Q: What does HSE06 give for a Ca-on-Si substitution (Ca_Si) in 4H-SiC [P6_3mc] (4H polytype, charge 0, spin 1, on the quasi-cubic site of Si, about Cs symmetry, nucleus: C with 3 Si at 1.84 to 1.86 Å and 1 Ca at 2.24 Å, with the most spin, mean of 2 alike)?
A: The ¹³C Fermi contact term a is 30.9 MHz, the dipolar ¹³C hyperfine coupling constant T (A∥ = a_iso + 2T) is 28.5 MHz, the site spin magnetisation (Voronoi-cell integration) is 0.603 electrons, the local s-channel spin population (PAW-sphere projection) is 0.019 electrons and the p-orbital spin population in the atom's PAW sphere is 0.321 electrons.

Task: estimate the DD-PBE0 on HSE06 geometries result for an Al-vacancy complex (V_C–Al_C) in C [Fd-3m] (charge -2, spin 1/2, about C2h symmetry, nucleus: C with 4 C at 1.52 to 1.55 Å, 1.52 Å from the atom with the most spin, mean of 4 alike).
Answer: ¹³C Fermi contact term a -6.30 MHz, dipolar ¹³C hyperfine coupling constant T (A∥ = a_iso + 2T) 0.49 MHz and site spin magnetisation (Voronoi-cell integration) -0.001 electrons